Calculated properties

VASP (HSE06 single points, Freysoldt) run on three-coordinate fluorine with a neighboring germanium atom in ZrO2 at a relative chemical potential Δμ(O) of −3 eV finished: thermal ionization energy of the first trapped electron = 1.52 eV, relaxation energy (1st e⁻) = 1.68 eV, E_opt of the first trapped electron = 3.20 eV, EB = 0.137 eV